cubic strontium titanate (Pm-3m, #221); DFT (r2SCAN); energy above hull (E_hull): 0.0 meV per atom; atomization energy per atom: 6.45 eV/atom; D_calc: 5.11 g/cm3 [experiment: density 5.13 g/cm³ (specific gravity)]
low quartz (silica), As(Si)–O(i) pair; hybrid DFT (HSE06) (remark: the host may rearrange around As_Si–O_i(-3); As_Si–O_i(-3) may not be converged); E_bind (positive = bound) for As(Si)^{-} + O(i)^{2-} → (As(Si)-O(i))^{3-}: -0.96 eV
La2RuRh3Si4 (P-4m2), neutral La vacancy, La-rich; DFT (r2SCAN); E_f (unrelaxed): 4.36 eV; change in net magnetic moment: 0.0 μB
TeO2F2 (P4/mmm); r2SCAN+rVV10 (remark: The exfoliation energy lies outside the usual range, so it may be wrong); monolayer ionization potential: 8.75 eV; E_vac − E_CBM (monolayer): 7.48 eV; vertical distance between the top and bottom atoms of a layer: 3.68 Å; strain ε of the layer when freed from the bulk: 0.0 %; bulk layer spacing d: 6.43 Å; min. interlayer contact length: 2.75 Å
In3SeBr7 (P3m1); r2SCAN+rVV10; E_exf: 12.7 meV Å⁻²; exfoliation energy: 60 meV per atom; vacuum level shift ΔE_vac across the layer: 0.02 eV; vertical distance between the top and bottom atoms of a layer: 3.20 Å; strain ε of the layer when freed from the bulk: 0.0 %
ordered CaMgGe0.5Si0.5 (P4mm, #99), Ni(Mg) defect, in the growth regime where the defect forms most readily; r2SCAN with HSE06 band edges; defect formation energy at the valence band maximum (q = +2): 2.37 eV; defect formation energy at the valence band maximum (q = +1): 1.76 eV; defect formation energy at the valence band maximum (q = 0): 1.53 eV; defect formation energy at the valence band maximum (q = -1): 1.60 eV; defect formation energy at the valence band maximum (q = -2): 1.96 eV
ferroelectric orthorhombic hafnium oxide, Al(Hf)–Ta(Hf) pair; hybrid DFT (HSE06) (remark: some electrons of Al_Hf–Ta_Hf(-8) may be the host's own; Al_Hf–Ta_Hf(-8) may not be converged); metastable trap level Et − Ev (7−/8−): 5.85 eV; metastable trap depth Ec − Et (7−/8−): 0.24 eV
Ta9VO25 (I-4, #82), Fe(Ta) defect, 8g (0.12, 0.68, 1.0), in the defect's most favourable growth limit; r2SCAN with HSE06 band edges (remark: further charges may be stable); defect formation energy at the valence band maximum (q = -3): 9.33 eV
β-gallium oxide, Ge(Ga) defect, 4i position, fractional coordinates 0.09, 0, 0.29; r2SCAN with HSE06 band edges (remark: further charges may be stable); donor ionization energy (+/0): 0.03 eV [experiment: Ga2O3 (β, C2/m): defect level below the conduction band 30 meV (for Ge, donor, Ga site, temperature-dependent Hall effect)]
YCo0.75Si0.25 (Cmcm, #63), random alloy; DFT (r2SCAN); mean absolute spin magnetic moment within Y atomic spheres: 0.05 μB; mean absolute spin magnetic moment within Co atomic spheres: 1.45 μB
CaAu2O4 (I41/a, #88), Cl(O) defect; hybrid DFT (HSE06); trap level Et − Ev (+/0): 2.52 eV; donor ionization energy (+/0): 0.83 eV; acceptor ionization energy (0/−): 2.96 eV; trap depth Ec − Et (0/−): 0.39 eV
Ni3Ge0.5Sn0.5 (Pm-3m), random alloy; DFT (r2SCAN); average volume per atom: 11.8 Å³ per atom